First-principles data

| crystal | symmetry | method | calculated E_gap [eV] |
|---|---|---|---|
| intermetallic Sr2Mg2Cd15 | No. 166 | r2SCAN meta-GGA | 0.0 |
| LiSnF3 (lithium tin fluoride) | No. 14 | HSE06 hybrid DFT | 4.0 |